First-principles data

r2SCAN, for one domain at 0 K run on SrBe3O4 in P-62c, hexagonal finished: magnitude of d33 along [001] = 0.0 pC/N
r2SCAN+rVV10 run on TiO(SeO4) in P21/c finished: E_form = -1.77 eV/atom
r²SCAN run on dolomite-type MgSn(BO3)2 finished: largest principal effective mass of holes = 12.06 m_0, splitting between the top two valence bands at the VBM = 0.19 eV, smallest vertical gap to the next band up among states near the conduction band edge = 2.70 eV, minimum VB1–VB2 splitting over states near the VBM = 0.00 eV, splitting between the spin-up and spin-down conduction band minima = 0.00 eV, absolute VBM offset between spin channels = 0.00 eV
r2SCAN+rVV10 run on ZrSnF6 in P2/c, monoclinic finished: E_form = -3.48 eV/atom
r²SCAN run on Na2BeCl4 in Pna21 finished: high-frequency dielectric constant ε∞ = 2.39, frequency of the softest optical mode at the Brillouin-zone center = 29 1/cm, maximum zone-center phonon frequency with LO-TO splitting = 606 1/cm
DD-r2SCANH with spin-orbit coupling run on K3PdH3 in P4/mmm, tetragonal finished: smallest vertical gap relative to the band gap Eg, both from DD-r2SCANH = 0.50 eV
an optimally tuned hybrid (PBE-based, with a spin-orbit correction) run on Sr3CaNb2O9 in P-3c1, trigonal finished: calculated band gap indirectness (E_dir − Eg) from the optimally tuned hybrid = 0.17 eV
r²SCAN run on PbHgSnTe3 in R3m, rhombohedral finished: high-frequency dielectric constant ε∞ = 20.02